First-principles data

Na3In [I4/mmm] (at 2 GPa) was studied in PBE, where its volume equals 27 Å³/atom.
Within r2SCAN, LiNb2O5 [Cmmm, no. 65] is found to have a longest distance from Li to its first shell of neighbours of 2.813 Å.
Within PBE, NaCrTeS4 [P2/m, no. 10] is found to have a density of 3.295 g/cm³, a mean distance to the nearest neighbour of 2.528 Å, a lattice constant a of 6.411 Å, a lattice constant b of 3.692 Å, a lattice constant c of 7.263 Å and a β of the conventional cell of 104.0 °.
Within MACE-MPA-0 (machine-learned potential), Hg2BeTe3 [P3m1] (remark: without LO-TO splitting) is found to have a top optical phonon of 441 cm-1.
TiNiCo2Si2 [P21/c] (+1.2% shear strain between [100] and [010]) was studied in LDA, where its density of states within about 0.4 eV of the Fermi level equals 0.755 states/eV per atom.
Within vdW-DF-cx, Ga3NSe3 [P-62m, no. 189] is found to have a hole mass (harmonic mean over directions) of 1.644 m_e.
kappa-aluminum(III) oxide (under +3% shear between [001] and [010]) was studied in rigid-ion Morse (force field), where its energy relative to the unstrained cell equals 2.608 meV/atom and its shear stress equals 3.211 GPa.
Within PBEsol, AgCuZn2 [P4/mmm, no. 123] is found to have a volume of 14 Å³/atom.
Within PET-OMAD-S (machine-learned potential), Cd6S3SeTe2 [P3m1] (+1.5% uniaxial strain along [11-20]) is found to have an energy relative to the unstrained cell of 0.791 meV/atom and a uniaxial stress, positive in tension of 0.608 GPa.
Measurements on Mg0.5Zn0.5O (alloy) find a band gap of 4.5 eV (film, metastable solid solution). Within WC, ordered Mg0.5Zn0.5O [P4/mmm, no. 123] (+2% biaxial strain parallel to (001)) is found to have a computed band gap of 1.3 eV.
Within PET-OMat-S (machine-learned potential), Ru2NiSi6 [I4/mmm] is found to have a shear modulus (Hill average) of 30.42 GPa, a Young's modulus (Hill average) of 85.97 GPa, an elastic constant C11 of 192.5 GPa, an elastic constant C12 of 141.4 GPa, an elastic constant C13 of 154.7 GPa and an elastic constant C33 of 194.9 GPa.
Within PW91, NbN [Fm-3m] is found to have a density of states within about 0.2 eV of the Fermi level of 0.529 states/eV per atom and a mean Fermi velocity of 7.908 10⁵ m/s.
Ga2AlP3 [Imm2, no. 44] (under +4.5% shear between [001] and [100]) was studied in PET-OMAD-S (machine-learned potential), where its energy relative to the unstrained cell equals 7.371 meV/atom and its shear stress equals 2.591 GPa.
Within PBE, CrMn4Co10Ge5 [R-3m, no. 166] is found to have a net moment of 1.2 μB/atom.
Measurements on ZnS (phase not stated) find a band gap of 3.7 eV (0 K). Within r2SCAN, zinc monosulfide (ZnS) [P3m1, no. 156] is found to have a computed band gap of 2.7 eV.
Within SevenNet-l3i5 (machine-learned potential), LuYNi4Si4 [C2/m] is found to have a bulk modulus of 139 GPa.
Within PBE, SrSnO2 [R3m, no. 160] is found to have an energy of formation of -1.9 eV/atom.
Within PET-OMat-S+D3(BJ) (machine-learned potential), Sc2S2Se [P-3m1, no. 164] (remark: without LO-TO splitting) is found to have a top optical phonon of 372 cm-1.
Within MACE-MPA-0+D3(BJ) (machine-learned potential), Ga2AlBN4 [Pmm2, no. 25] (remark: without LO-TO splitting) is found to have a top optical phonon of 1050 cm-1.
Within PBE, Sr3Ir2O7 [C2/m, no. 12] (remark: doubtful: it includes the strain energy of another functional's geometry) is found to have an energy of formation of -1.7 eV/atom.
Within SevenNet-0 (machine-learned potential), Ca6O4SeS [P-3m1, no. 164] is found to have a shear modulus (Hill average) of 43.41 GPa, a Young's modulus (Hill average) of 108.3 GPa, an elastic constant C11 of 125.9 GPa, an elastic constant C12 of 55.03 GPa, an elastic constant C13 of 38.16 GPa and an elastic constant C33 of 130.7 GPa.
ordered Cd0.75Zn0.25S [P-43m, no. 215] (+1% biaxial strain parallel to (001)) was studied in PET-OMat-S (machine-learned potential), where its energy relative to the unstrained cell equals 0.893 meV/atom and its mean in-plane stress, positive in tension equals 0.577 GPa.
ordered Pb3Hg0.5Zn0.5S4 [P2/m, no. 10] was studied in optB88-vdW, where its energy of formation equals -0.7 eV/atom.
VTi3Si4 [Pmmm, no. 47] (-0.5% biaxial strain parallel to (001)) was studied in MACE-MPA-0 (machine-learned potential), where its energy relative to the unstrained cell equals 0.376 meV/atom and its mean in-plane stress, positive in tension equals -0.846 GPa.
Within PET-OMat-S (machine-learned potential), In2AlAs3 [I-4m2] is found to have a lowest optical phonon at the zone centre (negative if imaginary) of 52.52 cm⁻¹.
Nb3VO8 [Cmmm] was studied in LDA+U (remark: not the ground state), where its density of states within about 0.4 eV of the Fermi level equals 0.423 states/eV per atom, its spin polarisation near the Fermi level equals 11.02 % and its largest spin moment on one atom equals 2.168 μB.
L10 CuNi [P4/mmm] (+2% uniaxial strain along [100]) was studied in PET-MAD-S 1.6 (machine-learned potential), where its volume equals 11 Å³/atom.
ordered K0.5Rb0.5AlGeO4 [P3, no. 143] (+3% biaxial strain parallel to (0001)) was studied in SevenNet-0 (machine-learned potential), where its energy relative to the unstrained cell equals 9.496 meV/atom and its mean in-plane stress, positive in tension equals 3.011 GPa.
Within MACE-MPA-0 (machine-learned potential), Ta3Nb4N7 [C2/m, no. 12] is found to have a volume of 11 Å³/atom.
Within PET-OMAD-S+D3(BJ) (machine-learned potential), GaAlNP [P3m1] (remark: without LO-TO splitting) is found to have a top optical phonon of 544 cm-1.
Within MACE-MPA-0 (machine-learned potential), Li2ScSbS4 [C2/m, no. 12] is found to have a lowest optical phonon at the zone centre (negative if imaginary) of 75.60 cm⁻¹.
ordered MoS0.5Se1.5 [P-6m2, no. 187] (-0.75% biaxial strain parallel to (0001)) was studied in MS2, where its mean electron mass equals 0.63 m_e.